When monoclinic Ni-Rh-Pt compound Ni6RhPt3 [P2_1/m] is calculated with r2SCAN, the mean Bader charge on nickel atoms is 0.29 e, the mean Bader charge on rhodium atoms is -0.14 e and the mean Bader charge on platinum atoms is -0.53 e.

We ran HSE06 on C14H18Co2N2O14 [P-1] and found that its calculated Eg (direct) is 3.88 eV.

When orthorhombic Ba-Sr-Ca compound BaSrCa14 [Amm2] is calculated with r2SCAN, the plasma frequency ωp is 1.91 eV, the square root of the mean-square Fermi velocity is 2.63 ×10⁵ m/s, the bulk resistivity × electron mean free path is 39.4 ×10⁻¹⁶ Ω m², the lowest plasma frequency ωp is 1.86 eV, the max. plasma freq. is 1.95 eV and the ρλ along the most favorable axis is 38.2 ×10⁻¹⁶ Ω m².

When monoclinic Ba-Tl compound BaTl4 [C2/m] is calculated with r2SCAN, the width of the energy range where the principal components of Re ε differ in sign is 0.00 eV and the mean interband ε″ (800–2500 nm) is 51.

When Ba2CaCr2O6 [I4/mmm] is calculated with HSE06, the calculated bandgap is 2.12 eV.

When La2Mg3Pt2Al [Cm] is calculated with r2SCAN, the optical reflectivity R at 450 nm is 55 %, the optical reflectivity R at 550 nm is 57 %, the optical reflectivity R at 633 nm is 56 % and the optical reflectivity R at 650 nm is 56 %.

When tetragonal La-Cu-Au compound LaCu4Au8 [I4/mmm] is calculated with r2SCAN, the mean interband ε″ (800–2500 nm) is 55.

We ran r²SCAN+U on monoclinic PtMnAsO6 [C2/c] and found that its number of electrons in occupied 4p states per As atom is 1.1, its band center ε_4p − EF of occupied As states is -6.68 eV, its number of electrons in occupied 2p states per O atom is 4.9 and its band center ε_2p − EF of occupied O states is -4.04 eV.

We ran r²SCAN+rVV10 shifted to the HSE06 gap on orthorhombic C6H2Cl4InN2S4 [Cmcm] and found that its n∞ is 2.61, its high-frequency dielectric constant is 6.80, its refractive index at a wavelength of 589 nm is 2.07, its zero-frequency electronic birefringence Δn(0) is 0.644, its birefringence Δn at 589 nm is 1.223 and its direct-transition absorption onset at α = 1 × 10⁴ cm⁻¹ is 0.92 eV.

We ran r²SCAN+rVV10 on tetragonal FrAmCl3 (francium americium chloride) [I4/mcm] and found that its average electron effective mass is 0.34 m₀.

We ran r²SCAN+rVV10 on monoclinic C16H14Cl2CuN4S2 [P2_1/c] and found that its modulus of rigidity is 4.9 GPa, its Young's modulus is 13.2 GPa, its Poisson coefficient is 0.36, its ρ_calc is 1.77 g/cm^3, its inverse volume compressibility is 15.0 GPa and its universal anisotropy is 1.6.

We ran r²SCAN+rVV10 on orthorhombic Ca2InBr5 (calcium indium bromide) [Cmcm] and found that its formation energy is -1.88 eV per atom.

We ran r2SCAN on tetragonal Y-Co-Au compound Y5Co2Au [I4/mcm] and found that its D(EF) is 0.83 per eV per atom.

We ran r2SCAN on monoclinic Sr2CeZrO6 (strontium cerium zirconium oxide) [P2_1/c] and found that its formation energy is -3.50 eV per atom.

We ran r²SCAN+U on CsMo3O9 [C2/m] and found that its net magnetic moment μ is 0.00 Bohr magnetons per atom.

When RbLiZnPo2 [I-4m2] is calculated with r²SCAN + spin-orbit coupling, the Eg (r2SCAN+SOC) is 0.51 eV.